Computed values

Task: estimate the MS-PBEl result for Rb2SeO2F4 (I4/mmm).
Answer: effective mass of electrons 1.28 m₀

Task: estimate the PBEsol result for BeCd3Se2Te2 (C2).
Answer: effective mass of electrons 0.10 m₀

Task: estimate the r2SCAN result for CsCu2VS4 (Ama2).
Answer: effective mass of electrons 3.14 m₀

Q: What does HSE06 give for Mg2AlNbO6 (R3) (remark: doubtful)?
A: The effective mass of electrons is 3.21 m₀.

Task: estimate the r2SCAN result for Al3PAsSb (Cm).
Answer: effective mass of electrons 0.33 m₀

Task: estimate the HLE17 result for BSi2As (I-42d) (remark: doubtful).
Answer: effective mass of electrons 0.35 m₀

Q: What does MS-PBEl give for CsNaLa2O4 (P-6m2)?
A: The effective mass of electrons is 0.68 m₀.

Task: estimate the LDA result for Mg3ZnS4 (R-3m).
Answer: effective mass of electrons 0.30 m₀

Q: What does r²SCAN+D3(BJ) give for Ba3SiSe5 (I4/mcm)?
A: The effective mass of electrons is 0.51 m₀.

Task: estimate the r2SCAN result for Rb4HI3 (Pm-3m).
Answer: effective mass of electrons 0.61 m₀

Task: estimate the LDA result for Cd4ZnS5 (I-4m2).
Answer: effective mass of electrons 0.12 m₀

Task: estimate the PBEsol result for K2AlInTe4 (I-42m).
Answer: effective mass of electrons 0.31 m₀

Task: estimate the r2SCAN result for Sn2Si3Ge3 (Pm) (remark: doubtful: the gap is so narrow that the bands may be inverted).
Answer: effective mass of electrons 0.11 m₀

Task: estimate the HISS result for Ga2Al2As3Sb (Fmm2).
Answer: effective mass of electrons 0.15 m₀

Task: estimate the mBJ result for wolframite-type GaNbO4 (remark: doubtful).
Answer: effective mass of electrons 1.35 m₀

Q: What does AM05 give for RbK2TaSe4 (I-42m)?
A: The effective mass of electrons is 1.02 m₀.